Computed values

compound, system, theory, remark, result
"a-InGaZnO4 (low density, 5.24 g/cc)", "O atom (bonded to 2 In, 1 Ga and 1 Zn at 1.84 to 2.30 Å), undefected host, quenched structure no. 6", r²SCAN with semicore states, such values missed their lab check; a learned potential made the glass, ¹⁷O NMR quadrupolar coupling parameter C_Q -2.92 MHz
hydrogen-passivated Si0.5Ge0.5(100)-2×1 surface with a single H bonded to every dimer atom, "etch step (*GeH)(*Si)2SiH + H2O(g) → (*Si)2SiH(OH) + *GeH2 (H2O breaking the Si-Ge dimer bond), Si site with initial bond lengths Si–H 1.49 Å, Si–Si 2.35 and 2.36 Å, Si–Ge 2.46 Å, cleavage of the 2.46 Å bond, 1.22 nm² surface cell", transition-state theory on HSE06-D3(BJ)//r²SCAN+rVV10, r2SCAN+rVV10 missed its lab check on barriers; one random arrangement of the alloy, log10 of the reaction rate per free site in s⁻¹ from the gas phase at 1 Torr and 25 °C -14.7; log10 of the reaction rate per free site in s⁻¹ from the gas phase at 1 Torr and 250 °C -7.2; log10 of the reaction rate per free site in s⁻¹ from the gas phase at 1 Torr and 600 °C -3.1; log10 of the rate constant in s⁻¹ for reaction from the adsorbed state at 25 °C -8.4
gas-phase dissociative ionization e⁻ + Ga(OEt)3 → Ga(OEt)2 + OEt⁺ (rearranged) + 2 e⁻, -, B2GP-PLYP-D3(BJ)//ωB97X-D3(BJ), not checked against measurements, 0 K thermochemical threshold energy 10.11 eV
an isolated pair of neutral Ti and Ru atoms, "lowest electronic state found, head-on collision, by centre-of-mass energy", scalar-relativistic MP2, "not checked against measurements; less sure, as one determinant describes the pair poorly; far from CCSD(T), as second order isn't enough", distance of closest approach r0 at E = 1 eV 1.406 Å; distance of closest approach r0 at E = 3 eV 1.380 Å; distance of closest approach r0 at E = 10 eV 1.310 Å